WS2 (tungsten(IV) sulfide) (P-6m2) by r²SCAN shifted to the HSE06 gap + SOC -> calculated energy difference ΔE (absorption onset minus band gap) 0.23 eV, direct-transition absorption onset at α = 10 × 10⁴ cm⁻¹ 2.53 eV, 589 nm absorption coefficient due to k-conserving transitions 3.3 per μm, ideal solar cell efficiency for a 0.5 μm thick absorber with direct absorption only 18.8 %
Al3Ru4Fe (P4/mmm) by r²SCAN -> modulus of elasticity in shear 129 GPa, modulus of elasticity in tension 326 GPa, Poisson ratio 0.26, ρ_calc 8.55 g/cm3, bulk modulus B 226 GPa, AU 0.17